Formula  Symmetry  Theory  Result
C10H8Cl2F4Hg2O2  P-1, No. 2  r2SCAN+rVV10  Hg 5d orbital occupancy per atom 9.8; occupied Hg 5d band center relative to the valence band maximum -5.39 eV; H 1s orbital occupancy per atom 0.7; occupied H 1s band center relative to the valence band maximum -4.49 eV; C 2p orbital occupancy per atom 2.6; occupied C 2p band center relative to the valence band maximum -4.69 eV
CaPd15Bi4  P4/mmm, No. 123  r2SCAN meta-GGA  Pd 4d orbital occupancy per atom 9.4; occupied Pd 4d band center relative to the Fermi level -2.81 eV; Bi 6s orbital occupancy per atom 1.7; occupied Bi 6s band center relative to the Fermi level -11.49 eV; Bi 6p orbital occupancy per atom 2.9; occupied Bi 6p band center relative to the Fermi level -4.75 eV
BaRu2Ga2C  P4/mmm, No. 123  r2SCAN meta-GGA  Ga 4p orbital occupancy per atom 2.2; occupied Ga 4p band center relative to the Fermi level -2.84 eV; C 2p orbital occupancy per atom 3.1; occupied C 2p band center relative to the Fermi level -4.61 eV
Sc6SbAs3S2  C2/m, No. 12  r2SCAN meta-GGA  As 4s orbital occupancy per atom 1.6; occupied As 4s band center relative to the Fermi level -11.49 eV; As 4p orbital occupancy per atom 4.1; occupied As 4p band center relative to the Fermi level -3.35 eV; S 3p orbital occupancy per atom 4.8; occupied S 3p band center relative to the Fermi level -5.09 eV